First-principles data

DFT-PBE run on aluminum orthotantalate [C2/m], +1.5% biaxial strain in the (001) plane, other dimensions held finished: strain-induced change in total energy = 6.658 meV atom⁻¹, average in-plane normal stress (+ tensile, − compressive) = 6.073 GPa
PET-OMAD-S (machine-learned potential) run on Pb2SnTiO6 [R3m], -1% biaxial strain in the (0001) plane finished: strain-induced change in total energy = 2.284 meV atom⁻¹, average in-plane normal stress (+ tensile, − compressive) = -2.894 GPa
PET-OMAD-S (machine-learned potential) run on TlCl [Fm-3m], +0.75% uniaxial strain along [001] finished: strain-induced change in total energy = 0.257 meV atom⁻¹, stress along the uniaxial loading direction (positive for tension) = 0.338 GPa
PET-MAD-S 1.6 (machine-learned potential) run on ScInN2 [P4/mmm], +1% uniaxial strain along [001] finished: strain-induced change in total energy = 0.929 meV atom⁻¹, stress along the uniaxial loading direction (positive for tension) = 2.438 GPa
DFT (LDA) run on LiSbSe2 [Cm], +1.5% biaxial strain in the (001) plane finished: strain-induced change in total energy = 3.466 meV atom⁻¹, average in-plane normal stress (+ tensile, − compressive) = 1.624 GPa
PET-MAD-S 1.6 (machine-learned potential) run on titanium orthosilicate [Cmmm], -3% biaxial strain in the (001) plane finished: strain-induced change in total energy = 24.97 meV atom⁻¹, average in-plane normal stress (+ tensile, − compressive) = -15.58 GPa
DFT-PBEsol run on vacancy-ordered double perovskite rubidium hexachlorostannate(IV), +1.5% uniaxial strain along [110] finished: strain-induced change in total energy = 0.337 meV atom⁻¹, stress along the uniaxial loading direction (positive for tension) = 0.242 GPa
PET-OMat-S (machine-learned potential) run on In3GaSe4, 2D sheet, +4.8% uniaxial strain in its plane, at right angles to a shortest lattice vector finished: strain-induced change in total energy = 11.44 meV atom⁻¹, uniaxial stress (tension positive) = 2.148 N/m
PET-OMAD-S (machine-learned potential) run on ZrTiWSi6 [P2], +1.5% biaxial strain in the (001) plane finished: strain-induced change in total energy = 6.936 meV atom⁻¹, average in-plane normal stress (+ tensile, − compressive) = 5.059 GPa
PET-OMat-S (machine-learned potential) run on Hf4Co7Ge6 [Im-3m], +0.75% biaxial strain in the (110) plane finished: strain-induced change in total energy = 1.728 meV atom⁻¹, average in-plane normal stress (+ tensile, − compressive) = 2.567 GPa
DFT-PBE run on InGaAl2O6 [R3], +1.6% uniaxial strain along [0001] finished: strain-induced change in total energy = 2.178 meV atom⁻¹, stress along the uniaxial loading direction (positive for tension) = 4.408 GPa
GFN1-xTB (tight binding) run on Bi2Se [I41/amd], +1.5% uniaxial strain along [001] finished: strain-induced change in total energy = 1.769 meV atom⁻¹, stress along the uniaxial loading direction (positive for tension) = 1.213 GPa
DFT-PBEsol run on InGaSb2 [P3m1], -1.2% uniaxial strain along [11-20] finished: strain-induced change in total energy = 0.998 meV atom⁻¹, stress along the uniaxial loading direction (positive for tension) = -0.776 GPa
DFT-PBE run on Al2NP [P3m1], -2.4% biaxial strain in the (0001) plane finished: strain-induced change in total energy = 12.39 meV atom⁻¹, average in-plane normal stress (+ tensile, − compressive) = -5.421 GPa
SevenNet-0 (machine-learned potential) run on hafnium(IV) oxide [Pbca], +1.6% biaxial strain in the (001) plane finished: strain-induced change in total energy = 7.228 meV atom⁻¹, average in-plane normal stress (+ tensile, − compressive) = 6.145 GPa
PET-MAD-S 1.6 (machine-learned potential) run on zircon-type BNbO4, +4.5% shear strain between [110] and [001] finished: strain-induced change in total energy = 8.514 meV atom⁻¹, shear stress = 6.846 GPa
PET-OMat-S (machine-learned potential) run on Pb2ZrNbO6 [P4/mmm], +3.6% shear strain between [110] and [001] (remark: doubtful: the cells may differ in a second way, such as a distortion that only some of them made, so their differences needn't come from the stated change) finished: strain-induced change in total energy = 2.697 meV atom⁻¹, shear stress = 2.025 GPa
PET-MAD-S 1.6 (machine-learned potential) run on gallium monotelluride, 2D sheet, +2% biaxial strain in its plane finished: strain-induced change in total energy = 6.495 meV atom⁻¹, avg. in-plane σ2D (tension > 0) = 1.377 N/m
DFT (r2SCAN) run on 51R-carborundum, +0.5% biaxial strain in the (0001) plane finished: strain-induced change in total energy = 0.960 meV atom⁻¹, average in-plane normal stress (+ tensile, − compressive) = 3.064 GPa
DFT-PBE run on Ga2Al2As3Bi [Pm], +1.5% biaxial strain in the (001) plane finished: strain-induced change in total energy = 4.303 meV atom⁻¹, average in-plane normal stress (+ tensile, − compressive) = 1.746 GPa
MEAM (force field) run on L10-ordered iron platinum, +0.5% biaxial strain in the (001) plane finished: strain-induced change in total energy = 0.407 meV atom⁻¹, average in-plane normal stress (+ tensile, − compressive) = 0.961 GPa
PBE+D3(BJ) run on hexagonal lanthanum sesquioxide [P-3m1], -1% uniaxial strain along [0001] finished: strain-induced change in total energy = 0.452 meV atom⁻¹, stress along the uniaxial loading direction (positive for tension) = -0.893 GPa
GFN1-xTB (tight binding) run on rutile titanium(IV) oxide [P42/mnm], +2% uniaxial strain along [100] finished: strain-induced change in total energy = 1.591 meV atom⁻¹, stress along the uniaxial loading direction (positive for tension) = 2.784 GPa
DFT (r2SCAN) run on In3Al3AsSb5 [Pmm2], +2% biaxial strain in the (001) plane, other dimensions held finished: strain-induced change in total energy = 8.606 meV atom⁻¹, average in-plane normal stress (+ tensile, − compressive) = 2.134 GPa
PBE+D3(BJ) run on WMo3S2Se6 [Cm], -4.5% biaxial strain in the (100) plane, other dimensions held finished: strain-induced change in total energy = 64.83 meV atom⁻¹, average in-plane normal stress (+ tensile, − compressive) = -13.25 GPa
PET-OMat-S+D3(BJ) (machine-learned potential) run on ZrSSe [C2/m], +0.75% uniaxial strain along [010] finished: strain-induced change in total energy = 0.424 meV atom⁻¹, stress along the uniaxial loading direction (positive for tension) = 0.792 GPa
Stillinger-Weber (force field) run on HgZn3S4 [P3m1], +1.5% biaxial strain in the (0001) plane, other dimensions held finished: strain-induced change in total energy = 5.612 meV atom⁻¹, average in-plane normal stress (+ tensile, − compressive) = 2.834 GPa
DFT-PBE run on 2H-elemental silicon, -1% biaxial strain in the (10-10) plane finished: strain-induced change in total energy = 2.692 meV atom⁻¹, average in-plane normal stress (+ tensile, − compressive) = -2.143 GPa
HSE03 run on CuAu-type InGaAs2, +2% uniaxial strain along [110] (remark: doubtful: it includes the strain energy of another functional's geometry) finished: strain-induced change in total energy = 0.230 meV atom⁻¹
DFT-PBE run on cubic perovskite barium metatitanate, -1.5% biaxial strain in the (110) plane finished: strain-induced change in total energy = 6.667 meV atom⁻¹, average in-plane normal stress (+ tensile, − compressive) = -5.639 GPa
bond-order (force field) run on Cd6Te5Se [P31m], +2.4% biaxial strain in the (0001) plane, other dimensions held finished: strain-induced change in total energy = 10.52 meV atom⁻¹, average in-plane normal stress (+ tensile, − compressive) = 2.021 GPa
DFT-PBEsol run on Ti2CO [R-3m], +2% biaxial strain in the (11-20) plane, other dimensions held (remark: doubtful) finished: strain-induced change in total energy = 13.07 meV atom⁻¹